First-principles data

When the La–vacancy complex (La$_{\mathrm{Hf}}$–v$_{\mathrm{O}}$) in monoclinic HfO$_{2}$ (on the O site with 3 Hf neighbours at a mean 2.08 Å, net spin 1 μB at charge +2 and 0 μB at charge +1) is calculated with HISS (remark: the host also self-traps holes; from an extrapolated curve; such barriers missed their lab check, and real ones can be far lower), the ΔE$_{b}$ for h⁺ capture (Marcus), initial charge state +1 is 0.12 eV.